Simulation summary

The band of the O-H stretch of hydrogen-bonded OH bonded to Si (one mode per cell) at the reacting site after the step O-SiMe3* + InMe3 → O-InMe2* + SiMe4 (earlier: SiMe3(NMe2) binds at O-H and loses NMe2 as HNMe2) on (101) surface of α-cristobalite SiO2 with 4.9 Q³ silanols/nm² (1.6 nm² surface cell) was studied in r2SCAN+rVV10 (remark: such values missed their lab check in r2SCAN+rVV10; the product may have lower forms; rough for a hydrogen-bonded group), where its band position with Morse anharmonic correction equals 3252 1/cm. The band of the antisymmetric N-H stretch of weakly hydrogen-bonded NH2 bonded to Hf and Si (one mode per cell) at the reacting site after the step N-H* + HfCl4 → N-HfCl3* + HCl on NH2/NH-terminated β-Si3N4(0001) (6.0 NH2 nm⁻², 6.0 NH nm⁻²) (1.5 nm² surface cell) was studied in r2SCAN+rVV10 (remark: such values missed their lab check in r2SCAN+rVV10; the product may have lower forms; rough for a hydrogen-bonded group), where its band position with Morse anharmonic correction equals 3397 1/cm. Within r2SCAN+rVV10, the band of the O-H stretch of hydrogen-bonded OH bonded to two Zn (one mode per cell) at the reacting site before the step O-AlCl2* + H2O → O-AlCl(OH)* + HCl (earlier: AlCl3 monomer binds at O-H and loses Cl as HCl) on amorphous InGaZnO4 with 6.9 OH per nm² (1.2 nm² cell) (remark: such values missed their lab check in r2SCAN+rVV10; one small patch, and a learned potential made the glass; rough for a hydrogen-bonded group) is found to have a band position with Morse anharmonic correction of 3452 1/cm.